Computed values

At the DFT-HSE06 level, Cs2CdZnF6 [P4/mmm] (P4/mmm order with 33% unlike pairs) shows a mass per unit volume of 5.461 g/cc and an average nearest-neighbour interatomic distance of 2.311 Å. According to DFT-r2SCAN, Ga4 In1 P3 Sb2 [Imm2, #44] has a mass per unit volume of 4.940 g/cc, an average nearest-neighbour interatomic distance of 2.469 Å, an a-axis lattice constant of 4.089 Å, a b lattice parameter of 4.114 Å, a cell length c of 29.18 Å and an average P-site bond length (4 nearest neighbors) of 2.444 Å. At the DFT-r2SCAN level, ordered CdS₀.₂₅Se₀.₇₅ [Amm2, #38] shows a mass per unit volume of 5.313 g/cc, an average nearest-neighbour interatomic distance of 2.606 Å, an a-axis lattice constant of 4.297 Å, a b lattice parameter of 8.599 Å, a cell length c of 12.16 Å and an average Cd-site bond length (4 nearest neighbors) of 2.633 Å. According to DFT-r2SCAN, Al6 As4 N1 P1 [Pm, #6] has a mass per unit volume of 3.522 g/cc, an average nearest-neighbour interatomic distance of 2.254 Å, an a-axis lattice constant of 5.336 Å, a b lattice parameter of 3.834 Å, a cell length c of 11.67 Å and a conventional unit cell angle β of 90.02 degrees. At the DFT-PBEsol level, CuCoF4 [Immm] shows a mass per unit volume of 4.875 g/cc, an average nearest-neighbour interatomic distance of 1.970 Å, an a-axis lattice constant of 6.317 Å, a b lattice parameter of 6.503 Å, a cell length c of 6.584 Å and an average Cu-site bond length (6 nearest neighbors) of 2.053 Å. According to DFT-r2SCAN, cubic BaTiO₃ (-0.8% biaxial strain in the (001) plane) has a mass per unit volume of 6.124 g/cc, an average nearest-neighbour interatomic distance of 2.153 Å, a shortest O–X distance (X in the first shell) of 1.983 Å, a longest O–neighbour distance in the first coordination sphere of 2.010 Å and a (001) out-of-plane strain of 0.586 %. In experiments on unstrained BaTiO3 (cubic perovskite, Pm-3m), the density is 6 g/cm³ (approximate). At the DFT-PBEsol level, Ni5Si [Pmmn] (spins alternating (100) planes) shows a mass per unit volume of 8.597 g/cc and an average nearest-neighbour interatomic distance of 2.420 Å. According to DFT-PBEsol, Au2 Ga1 Mg2 [Immm, #71] has a mass per unit volume of 9.154 g/cc, an average nearest-neighbour interatomic distance of 2.674 Å, an a-axis lattice constant of 4.264 Å, a b lattice parameter of 5.550 Å, a cell length c of 7.853 Å and an average Au-site bond length (10 nearest neighbors) of 2.806 Å. At the DFT-r2SCAN level, C2 Ni3 [P4/mbm, #127] (at 6 GPa) shows a mass per unit volume of 7.708 g/cc, an average nearest-neighbour interatomic distance of 1.730 Å and an average distance from the C site to its first coordination shell of 1.418 Å. According to DFT-r2SCAN, Al1 Co3 Ta2 [P4/mmm, #123] has a mass per unit volume of 12.04 g/cc, an average nearest-neighbour interatomic distance of 2.552 Å, an a-axis lattice constant of 2.792 Å, a cell length c of 10.01 Å and an average Ta-site bond length (14 nearest neighbors) of 2.800 Å. According to HSE06+D3, C₅H₁₃Cl₃N₂Mg [P2₁, #4] has a mass per unit volume of 1.449 g/cc, an average nearest-neighbour interatomic distance of 1.264 Å, an a-axis lattice constant of 6.941 Å, a b lattice parameter of 8.151 Å, a cell length c of 9.706 Å and a conventional unit cell angle β of 104.6 degrees. According to DFT-PBEsol, Au2 Mg1 S4 Si1 [I4̄2m, #121] has a mass per unit volume of 5.734 g/cc, an average nearest-neighbour interatomic distance of 2.268 Å, an a-axis lattice constant of 5.536 Å, a cell length c of 10.86 Å and an average Au-site bond length (4 nearest neighbors) of 2.463 Å. At the DFT-r2SCAN level, Fe1 La1 Sn2 [Cmcm, #63] shows a mass per unit volume of 7.152 g/cc, an average nearest-neighbour interatomic distance of 2.769 Å, an a-axis lattice constant of 4.718 Å, a b lattice parameter of 17.72 Å, a cell length c of 4.801 Å and an average Fe-site bond length (5 nearest neighbors) of 2.590 Å. At the DFT-r2SCAN level, As4 Ga1 In7 P4 [Pm, #6] shows a mass per unit volume of 5.110 g/cc, an average nearest-neighbour interatomic distance of 2.537 Å, an a-axis lattice constant of 7.288 Å, a b lattice parameter of 4.210 Å, a cell length c of 13.95 Å and a conventional unit cell angle β of 99.96 degrees. According to DFT-PBEsol, Pt4 Sc1 Sr3 [P4/mmm, #123] has a mass per unit volume of 10.33 g/cc, an average nearest-neighbour interatomic distance of 2.980 Å, an a-axis lattice constant of 3.457 Å, a cell length c of 14.63 Å and an average Sr-site bond length (14 nearest neighbors) of 3.308 Å. According to r2SCAN+rVV10, ZrMoSe2Te2 [P-3m1] has a mass per unit volume of 6.522 g/cc, an average nearest-neighbour interatomic distance of 2.684 Å, an a-axis lattice constant of 3.671 Å, a cell length c of 26.19 Å and an average Mo-site bond length (6 nearest neighbors) of 2.676 Å. According to DFT-PBEsol, PdAuSb4 [P4/mmm] has a mass per unit volume of 8.906 g/cc, an average nearest-neighbour interatomic distance of 2.859 Å, an a-axis lattice constant of 4.702 Å, a cell length c of 6.666 Å and an average Sb-site bond length (10 nearest neighbors) of 3.149 Å. According to DFT-r2SCAN, Ni5Mn2Sb [I4/mmm] has a mass per unit volume of 8.919 g/cc, an average nearest-neighbour interatomic distance of 2.544 Å, an a-axis lattice constant of 3.685 Å, a cell length c of 14.39 Å and an average Ni-site bond length (12 nearest neighbors) of 2.590 Å. At the DFT-r2SCAN level, Cd7Se6Te [C2/m] shows a mass per unit volume of 6.899 g/cc, an average nearest-neighbour interatomic distance of 2.805 Å, an a-axis lattice constant of 17.76 Å, a b lattice parameter of 4.058 Å, a cell length c of 9.999 Å and a conventional unit cell angle β of 112.0 degrees. According to DFT-PBEsol, ordered MnSe₀.₇₅S₀.₂₅ [P4̄3m, #215] (remark: not the ground state) has a mass per unit volume of 4.327 g/cc, an average nearest-neighbour interatomic distance of 2.436 Å, an a-axis lattice constant of 5.724 Å and an average Mn-site bond length (4 nearest neighbors) of 2.480 Å. According to DFT-PBEsol, Al1 Mn1 Pd6 [P4/mmm, #123] has a mass per unit volume of 10.50 g/cc, an average nearest-neighbour interatomic distance of 2.717 Å, an a-axis lattice constant of 5.448 Å, a cell length c of 3.840 Å and an average Al-site bond length (12 nearest neighbors) of 2.718 Å. According to DFT-PBEsol, Au2 In1 Ni2 Pd1 [P3m1, #156] has a mass per unit volume of 13.63 g/cc, an average nearest-neighbour interatomic distance of 2.600 Å, an a-axis lattice constant of 4.349 Å, a cell length c of 5.448 Å and an average Au-site bond length (14 nearest neighbors) of 2.870 Å. According to DFT-r2SCAN, Ag7 Pt2 [I4/mmm, #139] has a mass per unit volume of 12.63 g/cc, an average nearest-neighbour interatomic distance of 2.846 Å, an a-axis lattice constant of 2.853 Å, a cell length c of 37.00 Å and an average Pt-site bond length (12 nearest neighbors) of 2.846 Å. According to DFT-PBEsol, V4WIr5 [P4/mmm] has a mass per unit volume of 16.31 g/cc, an average nearest-neighbour interatomic distance of 2.658 Å, an a-axis lattice constant of 2.729 Å, a cell length c of 18.44 Å and an average W-site bond length (12 nearest neighbors) of 2.738 Å. At the DFT-r2SCAN level, K1 O3 Ru1 [Pm3̄m, #221] shows a mass per unit volume of 5.374 g/cc, an average nearest-neighbour interatomic distance of 2.097 Å, an a-axis lattice constant of 3.874 Å and an average K-site bond length (3 nearest neighbors) of 2.739 Å. According to DFT-r2SCAN, Mn2 Sc2 Ta1 [Cmmm, #65] has a mass per unit volume of 6.767 g/cc, an average nearest-neighbour interatomic distance of 2.718 Å, an a-axis lattice constant of 3.138 Å, a b lattice parameter of 19.35 Å, a cell length c of 3.078 Å and an average Mn-site bond length (13 nearest neighbors) of 2.866 Å. At the DFT-PBEsol level, Bi1 Sc1 [P2₁3, #198] shows a mass per unit volume of 8.541 g/cc, an average nearest-neighbour interatomic distance of 3.027 Å, an a-axis lattice constant of 5.823 Å and an average Sc-site bond length (13 nearest neighbors) of 3.332 Å. According to DFT-PBEsol, Co2 In1 U1 [Fm3̄m, #225] (remark: doubtful) has a mass per unit volume of 12.32 g/cc. According to DFT-PBEsol, As3 Fe10 Mg2 P1 [C2, #5] has a mass per unit volume of 7.086 g/cc, an average nearest-neighbour interatomic distance of 2.356 Å, an a-axis lattice constant of 7.435 Å, a b lattice parameter of 9.638 Å, a cell length c of 6.210 Å and a conventional unit cell angle β of 114.7 degrees. According to DFT-r2SCAN, Ga3 Ir5 [Cmmm, #65] has a mass per unit volume of 17.15 g/cc, an average nearest-neighbour interatomic distance of 2.605 Å, an a-axis lattice constant of 6.962 Å, a b lattice parameter of 8.173 Å, a cell length c of 3.982 Å and an average distance from the Ir site to its first coordination shell of 2.792 Å. According to DFT-PBEsol, Co2 Fe2 Ni2 Pd1 [Cm, #8] (R3m order with 25% unlike pairs) has a mass per unit volume of 9.458 g/cc and an average nearest-neighbour interatomic distance of 2.470 Å. According to DFT-r2SCAN, Ir3 Pt1 Si4 Zr2 [P4̄m2, #115] has a mass per unit volume of 11.22 g/cc, an average nearest-neighbour interatomic distance of 2.479 Å, an a-axis lattice constant of 3.966 Å, a cell length c of 10.03 Å and an average distance from the Ir site to its first coordination shell of 2.380 Å.